## Sn3P4 in P21/c
r2SCAN results
V/N: 23.9 Å³/atom

## Zr3Nb2Si3C in P63/mcm
a learned potential, Reuss's bound at 300 K, on a structure that the potential relaxed and DFT didn't results
Reuss bulk modulus at room temperature from a machine-learning interatomic potential: 176.9 GPa

## Cs2MgSiO4 in I-4
r2SCAN results
calculated direct band gap: 5.20 eV

## KInO2 in R-3m
r2SCAN+rVV10 results
orientation-averaged dn/dp: -1.31 10⁻³ per GPa
maximum stress-optic coefficient: 4.6 per TPa
highest AO figure of merit for longitudinal acoustic waves: 1.51 10⁻¹⁵ s³/kg
max. Brillouin FOM (n⁷p²/ρv): 35.7 10⁻⁹ m² s/kg

## Tc2ZnSi2 in I4/mmm
r2SCAN results
formation energy from the elements: -0.37 eV atom⁻¹

## Bi2In2P2Se3 in R3m
rev-vdW-DF2 results
net magnetization: 0.00 μ_B/atom

## InTiTaO6 in Pc
HSE06 results
calculated direct band gap: 4.16 eV
volumetric mass density: 6.91 g cm⁻³
energy above the convex hull of competing phases: 56 meV atom⁻¹

## PdPt2Ga6 in P-3m1
PBEsol results
net magnetization: 0.00 μ_B/atom